DFT results

| Compound | Symmetry | Functional | Result |
|---|---|---|---|
| Ti<sub>2</sub>NbSnN | Cmcm, #63 | DFT-r2SCAN | E<sub>form</sub> -0.9 eV per atom |
| LaPt<sub>4</sub>Bi | F-43m, #216 | DFT-r2SCAN | interband ε<sub>2</sub> at 0.5 eV 73; interband ε<sub>2</sub> at 0.75 eV 67; interband ε<sub>2</sub> at 1 eV 67; interband ε<sub>2</sub> at 1.25 eV 22; interband ε<sub>2</sub> at 1.5 eV 19; interband ε<sub>2</sub> at 2 eV 21 |